Simulation summary

At the harmonic transition-state theory on r2SCAN+rVV10//rev-vdW-DF2 level, the reaction Ru(EtCp)(dmpd)* → Ru(EtCp)* + dmpd* on Ru(0001) precovered with 1.3 dmpd per nm² (1.59 nm² cell, dmpd: 2,4-dimethylpentadienyl) (remark: the same calculation in rev-vdW-DF2 missed its lab check on clean surfaces' barriers; any barrier to entering the layer is left out; only an estimate, as no saddle converged; may be too fast, as any rise to the separated fragments isn't counted) shows a log10 γ (reaction probability per gas-phase collision with the surface, no blocking by the layer, 300 °C) of -1.0.

At the harmonic transition-state theory on rev-vdW-DF2 level, the reaction Al(C2H5)3* → Al(C2H5)2* + C2H5* on Al/Sc-terminated Al3Sc(111) precovered with 10.3 Sc per nm² (1.16 nm² cell) (remark: this method missed its lab check on clean surfaces' barriers; the saddle has no imaginary mode on a rigid slab; the surface itself rearranges; the program warned about an electronic state; may be too fast, as any rise to the separated fragments isn't counted) shows a log10 γ at 300 °C, γ = reaction probability per gas-surface collision of 0.0.

At the harmonic transition-state theory on r2SCAN+rVV10//rev-vdW-DF2 level, the reaction AlH2I* → AlHI* + H* on Mo(110) (remark: the same calculation in rev-vdW-DF2 missed its lab check on barriers) shows a log10 γ at 300 °C, γ = reaction probability per gas-surface collision of 0.0.

According to harmonic transition-state theory on optB88-vdW//rev-vdW-DF2, the reaction CO* → C* + O* on Al-terminated θ-CuAl2(001) precovered with 10.9 O per nm² (1.46 nm² cell) (remark: the same calculation in rev-vdW-DF2 missed its lab check on clean surfaces' barriers; the layer has a lower arrangement that the search missed; the saddle has no imaginary mode on a rigid slab; the surface itself rearranges; the layer rearranges into a higher form than its reference, and a lower one may exist; may include a further rebuilding of the surface; any barrier to entering the layer is left out; the saddle is mainly another motion than the bond's breaking) has a log10 γ (reaction probability per gas-phase collision with the surface, no blocking by the layer, 300 °C) of -0.1.

At the harmonic transition-state theory on optB88-vdW//rev-vdW-DF2 level, N₂* → 2 N* on the Si-terminated (112) surface of tetragonal MoSi₂ with 9.7 preadsorbed N atoms per nm² (1.24 nm² cell) (remark: the same calculation in rev-vdW-DF2 missed its lab check on clean surfaces' barriers; the layer has a lower arrangement that the search missed; the surface itself rearranges; may include a further rebuilding of the surface) shows a log10 γ (reaction probability per gas-phase collision with the surface, no blocking by the layer, 300 °C) of -9.2.

At the harmonic transition-state theory on optB88-vdW//rev-vdW-DF2 level, HCl(ads) → Cl(ads) + H(ads) over Rh(111) at 7.9 nm⁻² CO precoverage (1.01 nm² cell) (remark: the same calculation in rev-vdW-DF2 missed its lab check on clean surfaces' barriers; any barrier to entering the layer is left out) shows a log10 γ (reaction probability per gas-phase collision with the surface, no blocking by the layer, 300 °C) of -0.9.

According to harmonic transition-state theory on RPBE//rev-vdW-DF2, cleavage of Al(C₂H₅)₃* into Al(C₂H₅)₂* and C₂H₅* on γ-TiAl(110) terminated by Al (remark: it probably has a faster way to split; a reactant or product has no intact minimum) has a log10 γ at 300 °C, γ = reaction probability per gas-surface collision of -7.8.

According to harmonic transition-state theory on r2SCAN+rVV10//rev-vdW-DF2, AlHCl₂(ads) → AlHCl(ads) + Cl(ads) on IrAl(110) with mixed Al/Ir termination (remark: the same calculation in rev-vdW-DF2 missed its lab check on barriers) has a log10 γ at 300 °C, γ = reaction probability per gas-surface collision of 0.0.

According to harmonic transition-state theory on rev-vdW-DF2, the reaction Rh(acac)3* → Rh(acac)2* + acac* on Si-terminated MnP-type RhSi(011) (axes b < a < c) precovered with 2.5 N(CH3)2 per nm² (1.58 nm² cell, acac: acetylacetonate) (remark: this method missed its lab check on clean surfaces' barriers; a lower path may have been missed; any barrier to entering the layer is left out; may be too fast, as any rise to the separated fragments isn't counted) has a log10 γ (reaction probability per gas-phase collision with the surface, no blocking by the layer, 300 °C) of -9.6.

At the harmonic transition-state theory on rev-vdW-DF2 level, the reaction Ni(CO)4* → Ni(CO)3* + CO* on Ni/Si-terminated NiSi(111) precovered with 2.6 H per nm² (1.16 nm² cell) (remark: this method missed its lab check on clean surfaces' barriers; only an estimate, as no saddle converged; may be too fast, as any rise to the separated fragments isn't counted) shows a log10 γ (reaction probability per gas-phase collision with the surface, no blocking by the layer, 300 °C) of 0.0.

At the harmonic transition-state theory on rev-vdW-DF2 level, C₂H₂(ads) → 2 CH(ads) on Ti₅Si₃(0001) with Si/Ti termination (remark: this method missed its lab check on barriers; the saddle has no imaginary mode on a rigid slab; the program warned about an electronic state; the barrier may be too low, as DFT didn't follow the whole path) shows a log10 γ at 300 °C, γ = reaction probability per gas-surface collision of 0.0.

At the harmonic transition-state theory on rev-vdW-DF2 level, the dissociation step Al(CH₃)₃(ad) → Al(CH₃)₂(ad) + CH₃(ad) on Al/Ni-terminated NiAl(110) precovered with 22.4 × 10¹⁴ Ni atoms/cm² (0.94 nm² cell) (remark: this method missed its lab check on clean surfaces' barriers; the surface itself rearranges; may be too fast, as any rise to the separated fragments isn't counted) shows a log10 γ at 300 °C, γ = reaction probability per gas-surface collision of 0.0.

At the harmonic transition-state theory on r2SCAN+rVV10//rev-vdW-DF2 level, CH₃OH(ads) → CH₃O(ads) + H(ads) on Ir(111) at a F precoverage of 13.6 nm⁻² (1.03 nm² cell) (remark: the same calculation in rev-vdW-DF2 missed its lab check on clean surfaces' barriers; any barrier to entering the layer is left out) shows a log10 γ (reaction probability per gas-phase collision with the surface, no blocking by the layer, 300 °C) of 0.0.